r2SCAN+rVV10 predicts that a Se vacancy–F complex near the amorphous HfO2/monolayer WSe2 interface (1.6 Å inside the WSe2 monolayer, measured from interface 1) (remark: one site in one model; shallow levels aren't counted; includes a wider rearrangement of the stack; its depth differs with its charge) has a stable defect charge at EC − EF = 0 in 1L WSe2 of -2 e.